Compound, Symmetry, Case, Theory, Remark, Result
PtIn3, I4/mmm, -, BLYP, -, average volume per atom 24.6 Å3/atom
dicesium hexachloroplutonate, "P-3m1, trigonal", -, PBEsol, without LO-TO splitting, highest phonon wavenumber at q = 0 (without LO–TO splitting) 290 cm-1
Pb2As2S3Po2, P-3m1, -, r²SCAN+rVV10, -, compression modulus 44 GPa
NbPt, "P2/m, monoclinic", shear strain of +3.38% between the [001] and [010] directions, r²SCAN, -, average nearest-neighbour interatomic distance 2.775 Å; shortest Nb–neighbor distance in the first coordination shell 2.767 Å; longest Nb–neighbour distance in the first coordination sphere 2.995 Å
Cu2FeSe4Si, "Pmn2_1, orthorhombic", -, HSE06, not the ground state, magnetic moment 0.50 μB per atom
BiGeNaTe3, "P3m1, trigonal", -, PBEsol, -, elastic Debye temperature θD 193.0 K
GeSiO4, Fdd2, -1.5% uniaxial strain along [001], rigid-ion Morse (force field), -, average volume per atom 15.4 Å3/atom
BaNb2O6, Pmma, +0.8% biaxial strain in the (010) plane, r²SCAN, doubtful, hole conductivity effective mass (directional harmonic mean) 2.168 m_0
Ba3IrO5, "Immm, orthorhombic", -, MACE-MPA-0 (machine-learned potential), without LO-TO splitting, highest phonon wavenumber at q = 0 (without LO–TO splitting) 559 cm-1
HgS4SnZn2, "I-42m, tetragonal", biaxially strained by -1% in the (001) plane, r²SCAN, -, average volume per atom 23.9 Å3/atom
As8Te3, "R-3m, rhombohedral", biaxially strained by -3% in the (0001) plane, r²SCAN+D3(BJ), -, perpendicular strain ε⊥ along the (0001) normal 5.148 %
Mg4SSe2Te, "C222, orthorhombic", "chemically ordered, C222", r²SCAN, -, conduction-band effective mass 0.24 m_0
neon, "Im-3m, cubic", at 2 GPa, HSE06+D3, doubtful, hole conductivity effective mass (directional harmonic mean) 4.330 m_0
Al3CoCu8Ti4, "P4/mmm, tetragonal", -, HSE06, "doubtful: the cells may be in different spin or electronic states, so their differences needn't come from the stated change", mean density of states in a window of roughly ±0.4 eV centred on EF 0.382 states/eV per atom; degree of spin polarisation around EF 8.97 %; maximum spin magnetic moment on a single atom 2.083 μ_B
I4InOW, "C2/m, monoclinic", -, r²SCAN+rVV10, -, formation enthalpy -0.90 eV/atom
GeIn2O6Zn, "R3, rhombohedral", -, MVS, -, conduction-band effective mass 0.23 m_0
NiAuIn, Imma, -, WC, -, formation enthalpy -0.06 eV/atom
Os2PuSi2, "I4/mmm, tetragonal", -, PBEsol, -, unit cell dimension a 4.081 Å; lattice constant c 9.840 Å; density 13.79 g/cm^3; average nearest-neighbour interatomic distance 2.535 Å
In2O5Sn2, "P-3m1, trigonal", in the unit cell of In2Zn2O5, r²SCAN+rVV10, -, mean density of states in a window of roughly ±0.2 eV centred on EF 0.079 states/eV per atom
CsFeF6, R-3, -, PBEsol, -, density 3.703 g/cm^3; average nearest-neighbour interatomic distance 1.928 Å; unit cell dimension a 7.799 Å; lattice constant c 7.732 Å; average Cs-site bond length (12 nearest neighbors) 3.133 Å
As3Cl3S2Se, "R3, rhombohedral", -, r²SCAN+D3(BJ), -, average volume per atom 23.0 Å3/atom
Br5ClTi2, "Amm2, orthorhombic", in the unit cell of Zr2Br5Cl, optB86b-vdW, -, mean density of states in a window of roughly ±0.2 eV centred on EF 1.087 states/eV per atom; degree of spin polarisation around EF 82.99 %; maximum spin magnetic moment on a single atom 0.441 μ_B
Cu4Pd3Pt, "P4/mmm, tetragonal", "ordered, space group P4/mmm, 50% unlike pairs", RPA@r²SCAN, -, total-energy difference E − E(ordered Im-3m) 27.43 meV per atom
C20H18, "C2, monoclinic", -, HLE16, -, conduction-band effective mass 4.24 m_0
pyrite-type N2Si, -, biaxially strained by +1.2% in the (001) plane, HSE06, -, calculated lowest direct bandgap 7.289 eV; strain energy per atom 5.391 meV per atom; average in-plane stress (σxx + σyy)/2 (tensile > 0) 10.15 GPa
Al2CoNbW2, "Pmma, orthorhombic", -, HSE06, -, average volume per atom 14.6 Å3/atom
Na2HgSnS2Te2, Fmm2, +0.5% uniaxial strain along [001], PET-MAD-S 1.6 (machine-learned potential), -, strain energy per atom 0.052 meV per atom; applied uniaxial stress (σ > 0 for tension) 0.106 GPa
AsO6SbSr, "P312, trigonal", shear strain of +3% between the [1-100] and [0001] directions, HSE06, -, strong optical absorption onset E_onset at 10 μm⁻¹ 5.900 eV; reflectance at 589 nm 7.962 %; index of refraction at 589 nm 1.786; imaginary part of the refractive index at 589 nm 0.000; index of refraction at 193 nm 2.150; imaginary part of the refractive index at 193 nm 0.306
Pb7S5Se2, "R-3m, rhombohedral", -, r²SCAN, -, formation enthalpy -0.68 eV/atom
AgBr7Cs2, "I4/mmm, tetragonal", in the unit cell of Rb2AgBr7, r²SCAN, doubtful, hole conductivity effective mass (directional harmonic mean) 0.398 m_0
F2O6ScSe2Y, "Pm, monoclinic", biaxially strained by +1.6% in the (010) plane, TASK, doubtful, hole conductivity effective mass (directional harmonic mean) 2.464 m_0
KS2Y, "R-3m, rhombohedral", in the unit cell of KLaS2, PBEsol, -, average nearest-neighbour interatomic distance 2.941 Å; average Y-site bond length (6 nearest neighbors) 2.820 Å